DFT results

Task: estimate the optB86b-vdW on r2SCAN geometries result for molybdenum at an interstitial site in hexagonal Ti3SiC2 (titanium silicocarbide) (P63/mmc) (remark: not checked against measurements).
Answer: solution energy (against bulk Mo) 2.30 eV